First-principles data

polar orthorhombic (Pca21) Hf0.5Zr0.5O2 with Si on 3.12% of the cation sites, stress-free, one quasi-random Zr16Hf15SiO64 cell; r²SCAN+rVV10 (remark: not checked against measurements); arithmetic mean of the Voigt and Reuss bulk moduli 216 GPa; Hill average of the shear modulus, μH 111 GPa
ZrO2 in the polar orthorhombic Pca2₁ phase with Y on 6.25% of the cation sublattice, layered by filling adjacent cation planes ⊥ b in turn, and charge-compensating vacancies on 1.56% of O sites, Zr30Y2O63 supercell, cell shape and volume relaxed to zero stress; r2SCAN (remark: not checked against measurements); arithmetic mean of the Voigt and Reuss bulk moduli 198 GPa; Hill average of the shear modulus, μH 97 GPa
3.12 cat.% Al + 3.12 cat.% Y co-doped tetragonal ZrO2 (P42/nmc) with compensating O vacancies on 1.56% of O sites, fully relaxed Zr30AlYO63 supercell, one special quasi-random structure; r²SCAN+rVV10 (remark: not checked against measurements); arithmetic mean of the Voigt and Reuss bulk moduli 186 GPa; Hill average of the shear modulus, μH 66 GPa
Sc-doped, O-deficient Pca2_1 HfO2 with Sc on 6.25% of cation sites and O vacancies on 1.56% (charge-compensating) plus 3.12% (uncompensated) of the O sites, fully relaxed Hf30Sc2O61 supercell, one special quasi-random structure; HSE06 (remark: not checked against measurements); arithmetic mean of the Voigt and Reuss bulk moduli 208 GPa; Hill average of the shear modulus, μH 107 GPa
orthorhombic Pca2₁ HfO2 with Zr on 25% of cation sites, the dopants ordered in consecutive neighbouring cation planes perpendicular to the polar phase's b axis, Hf24Zr8O64 supercell, cell shape and volume relaxed to zero stress; r2SCAN (remark: not checked against measurements); arithmetic mean of the Voigt and Reuss bulk moduli 219 GPa; Hill average of the shear modulus, μH 116 GPa
vacancy-compensated Sm-doped Pca2₁ HfO2, Sm on 18.8% of cation sites and vacancies on 4.69% of O sites, fully relaxed Hf26Sm6O61 supercell, one special quasi-random structure; PBEsol (remark: not checked against measurements; the polar phase is strongly distorted); arithmetic mean of the Voigt and Reuss bulk moduli 202 GPa; Hill average of the shear modulus, μH 85 GPa
Ce-substituted Pca2₁ HfO2, 18.8% of cation sites, fully relaxed Hf26Ce6O64 supercell, one special quasi-random structure; HSE06 (remark: not checked against measurements); arithmetic mean of the Voigt and Reuss bulk moduli 211 GPa; Hill average of the shear modulus, μH 101 GPa
HfO2 (polar orthorhombic, No. 29) doped with Ca and Mo on 6.25% and 6.25% of the cation sites respectively, fully relaxed Hf28Ca2Mo2O64 supercell, one special quasi-random structure; r2SCAN (remark: not checked against measurements); arithmetic mean of the Voigt and Reuss bulk moduli 186 GPa; Hill average of the shear modulus, μH 103 GPa
Ce-substituted Pca2₁ Hf0.25Zr0.75O2, 6.25% of cation sites, fully relaxed Zr23Hf7Ce2O64 supercell, one special quasi-random structure; PBEsol (remark: not checked against measurements); arithmetic mean of the Voigt and Reuss bulk moduli 208 GPa; Hill average of the shear modulus, μH 101 GPa
polar orthorhombic (Pca21) ZrO2 with Sr on 6.25% of the cation sites and compensating vacancies on 3.12% of the O sites, stress-free, one quasi-random Zr30Sr2O62 cell; LDA (remark: not checked against measurements); arithmetic mean of the Voigt and Reuss bulk moduli 203 GPa; Hill average of the shear modulus, μH 94 GPa
In/Ta co-substituted ZrO2 (monoclinic, P21/c) with cation fractions of 3.12% and 3.12%, respectively, fully relaxed Zr30InTaO64 supercell, one special quasi-random structure; r²SCAN+rVV10 (remark: not checked against measurements); arithmetic mean of the Voigt and Reuss bulk moduli 167 GPa; Hill average of the shear modulus, μH 92 GPa
Al–Ti co-doped polar o-phase Hf0.5Zr0.5O2 (Pca2_1) with Al on 12.5% and Ti on 6.25% of cation sites, compensated by vacancies on 3.12% of O sites, fully relaxed Hf13Zr13Al4Ti2O62 supercell, one special quasi-random structure; HSE06 (remark: not checked against measurements; the polar phase is strongly distorted; a more distorted form of the stress-free polar phase is lower; uncertain, as one strain is very soft); arithmetic mean of the Voigt and Reuss bulk moduli 99 GPa; Hill average of the shear modulus, μH 62 GPa
polar orthorhombic (Pca21) HfO2 with La on 3.12% of the cation sites and Ta on 3.12% of the cation sites, stress-free, one quasi-random Hf30LaTaO64 cell; r²SCAN+rVV10 (remark: not checked against measurements); arithmetic mean of the Voigt and Reuss bulk moduli 221 GPa; Hill average of the shear modulus, μH 116 GPa
polar orthorhombic (Pca21) HfO2 with Cd on 3.12% of the cation sites and compensating vacancies on 1.56% of the O sites, stress-free, one quasi-random Hf31CdO63 cell; HSE06 (remark: not checked against measurements); arithmetic mean of the Voigt and Reuss bulk moduli 215 GPa; Hill average of the shear modulus, μH 111 GPa
vacancy-compensated Lu-doped Pca2₁ ZrO2, Lu on 6.25% of cation sites and vacancies on 1.56% of O sites, fully relaxed Zr30Lu2O63 supercell, one special quasi-random structure; r²SCAN+rVV10 (remark: not checked against measurements); arithmetic mean of the Voigt and Reuss bulk moduli 209 GPa; Hill average of the shear modulus, μH 101 GPa
vacancy-compensated Zn-doped Pca2₁ HfO2, Zn on 9.38% of cation sites and vacancies on 4.69% of O sites, fully relaxed Hf29Zn3O61 supercell, one special quasi-random structure; r²SCAN+rVV10 (remark: not checked against measurements); arithmetic mean of the Voigt and Reuss bulk moduli 205 GPa; Hill average of the shear modulus, μH 92 GPa